Simulation summary

| Crystal | System | Functional | Remark | C_Q (e²qQ/h) of ⁶⁷Zn [MHz] |
|---|---|---|---|---|
| low-density amorphous InGaZnO4 (4.75 g/cm³) | Zn atom (bonded to 4 O at 1.89 to 2.08 Å), defect-free, quenched sample 7 | HSE06 on r²SCAN geometries | such values missed their lab check; a learned potential made the glass | 24.7 |